Mo3Cr2N5 (P-6m2) by DFT-r2SCAN → density of electronic states g(E) within roughly 0.4 eV on either side of the Fermi level 0.669 states/eV per atom